First-principles data

Compound, Space group, System, Method, Result
hexagonal CdMgLu, #194, -, DFT (r2SCAN), net magnetic moment μ 0.00 μB/atom
rhombohedral Ti4MnN5, #166, -, DFT (r2SCAN), net magnetic moment μ 0.00 μB/atom
tetragonal BiMnNa, #129, transition: Néel, r2SCAN+rVV10 fit to orders, Curie-Weiss temperature from energy mapping -1405 K; spin-wave bandwidth (total-energy mapping method) 111 meV; spin-wave velocity (total-energy mapping) 25.1 km s⁻¹
monoclinic MgLaNaSb2, #11, -, hybrid DFT (HSE06), computed Eg^dir 1.17 eV
ZrTiSi, P4/nmm, -, DFT (r2SCAN), ρ 5.22 g/cm^3; cohesive energy Ec 5.84 eV/atom; total density of states (TDOS) at EF 0.55 per eV per atom
rhombohedral AgLi4F5, #166, -, hybrid DFT (HSE06), computed band gap 3.73 eV
Co3VO6, R3, -, r2SCAN+U, computed band gap 1.42 eV
orthorhombic BiBaLi, #62, -, r2SCAN+rVV10, mean atomic volume 32.0 Å3/atom